Calculated properties

ordered PdIn0.5Al0.5 (Fm-3m) by DFT (PBEsol) => lowest optical phonon at the zone centre (negative if imaginary) 108.1 cm⁻¹, electrons' mean free path at 300 K 10.03 nm
tetragonal silicon(IV) sulfide (I-42d), (110) plane strained biaxially by -0.8% by DFT (PBEsol) => lowest optical phonon at the zone centre (negative if imaginary) 115.6 cm⁻¹, mean lattice thermal conductivity at 300 K 10.52 W/(m K), lattice thermal conductivity across the c axis at 300 K 9.563 W/(m K), lattice thermal conductivity along the c axis at 300 K 12.42 W/(m K), mean lattice thermal conductivity at 300 K with a single isotope of each element 10.68 W/(m K)
In2Pd3Zn (P4/mmm) by DFT (PBEsol) => lowest optical phonon at the zone centre (negative if imaginary) 74.29 cm⁻¹, resistivity from phonons at 300 K (in the basal plane) 11.12 μΩ cm, resistivity from phonons at 300 K (along c) 11.94 μΩ cm, electron-phonon coupling constant λ 0.503, electrons' mean free path at 300 K 10.53 nm
CoHfNiSi3 (R3m), external pressure of 4 GPa by DFT (PBEsol) => lowest optical phonon at the zone centre (negative if imaginary) 116.0 cm⁻¹
Mg4NiRh (Cmmm), (010) biaxial strain, ε_∥ = -3%, ε_⊥ = 0 by r2SCAN meta-GGA => lowest optical phonon at the zone centre (negative if imaginary) 147.0 cm⁻¹
NiY2Zn (Fm-3m) by DFT (PBEsol) => lowest optical phonon at the zone centre (negative if imaginary) 63.10 cm⁻¹, electron-phonon coupling constant λ 0.412, electrons' mean free path at 300 K 5.236 nm
AuLuSSe (R-3m) by DFT (PBEsol) => lowest optical phonon at the zone centre (negative if imaginary) -73.74 cm⁻¹
Pt2S3Se3Zr (P3m1) by rVV10 => lowest optical phonon at the zone centre (negative if imaginary) 27.17 cm⁻¹
Ca2CoPt3 (R-3m) by r2SCAN meta-GGA (remark: not the ground state) => lowest optical phonon at the zone centre (negative if imaginary) 79.23 cm⁻¹
MgCu2SnSSe3 (Cm) by PET-OMat-S (machine-learned potential) => lowest optical phonon at the zone centre (negative if imaginary) 54.76 cm⁻¹
GeO2 (I4/m) by HSE06 hybrid DFT => lowest optical phonon at the zone centre (negative if imaginary) 142.8 cm⁻¹
Au2BaP4 (Fddd), (010) plane strained biaxially by -1% by HISS => lowest optical phonon at the zone centre (negative if imaginary) 25.02 cm⁻¹